Calculations on BeCa (Pmma) with DFT (LDA) yield a density of states N(E) averaged over approximately EF ± 0.4 eV of 0.790 states/eV per atom.

Calculations on Al4Ag3Zn5 (Cm) with PBEsol+D3(BJ) yield a density of states N(E) averaged over approximately EF ± 0.4 eV of 0.257 states/eV per atom.

Calculations on GaAgHf (P-6m2) with DFT-PBEsol yield a density of states N(E) averaged over approximately EF ± 0.4 eV of 0.552 states/eV per atom, a G_VRH of 63.29 GPa, an aggregate Young's modulus Y (VRH) of 163.5 GPa, a stiffness matrix element C11 of 230.9 GPa, a stiffness matrix element C12 of 90.73 GPa and a stiffness matrix element C13 of 92.48 GPa.

With DFT-r2SCAN, we obtain for Sc3ZrCu2 (P4/mmm) a density of states N(E) averaged over approximately EF ± 0.4 eV of 0.915 states/eV per atom and a largest normal-mode wavenumber at the simulation cell's Brillouin-zone center of 243.5 cm^-1.

With vdW-DF, we obtain for NbTiSi4 (P-1) a density of states N(E) averaged over approximately EF ± 0.4 eV of 0.424 states/eV per atom.

Calculations on GaAlTa2B2 (Pm) with DFT-r2SCAN yield a density of states N(E) averaged over approximately EF ± 0.4 eV of 0.330 states/eV per atom, a largest normal-mode wavenumber at the simulation cell's Brillouin-zone center of 824.6 cm^-1 and a mixing energy relative to TaAlB and TaGaB in the Cmcm structure of -4.468 meV per atom.

Calculations on NbTi2W6Ta3 (Immm) with DFT-r2SCAN yield a density of states N(E) averaged over approximately EF ± 0.4 eV of 0.923 states/eV per atom.

With optB88-vdW, we obtain for GaZnVHf (F222) a density of states N(E) averaged over approximately EF ± 0.4 eV of 0.728 states/eV per atom.

With DFT-r2SCAN, we obtain for La4Pt2SiGe5 (Fmm2) a density of states N(E) averaged over approximately EF ± 0.4 eV of 0.427 states/eV per atom, a largest normal-mode wavenumber at the simulation cell's Brillouin-zone center of 352.0 cm^-1 and a mixing energy relative to La2PtGe3 and La2PtSi3 in the Pmm2 structure of 0.303 meV per atom.

Calculations on Cu5Ni (C2/m) with DFT (LDA) yield a density of states N(E) averaged over approximately EF ± 0.4 eV of 0.452 states/eV per atom.

With r2SCAN+SOC, we obtain for Ni4Sn5Ge3 (P-43m) (+2.4% uniaxial strain along [001]) (remark: doubtful) a density of states N(E) averaged over approximately EF ± 0.4 eV of 0.351 states/eV per atom.

With DFT-PBEsol, we obtain for Al2AuAg (P4mm) a density of states N(E) averaged over approximately EF ± 0.4 eV of 0.267 states/eV per atom and a largest normal-mode wavenumber at the simulation cell's Brillouin-zone center of 317.2 cm^-1.